With PBEsol, we obtain for N6 Nb4 Ta1 Zr1 (P3m1) a crystallographic density Dx of 9.418 g cm⁻³, an average nearest-neighbor distance ⟨dNN⟩ of 2.189 Å, an a of 3.113 Å, a lattice constant c of 15.29 Å and an average of the 6 shortest interatomic distances from the Ta site of 2.171 Å.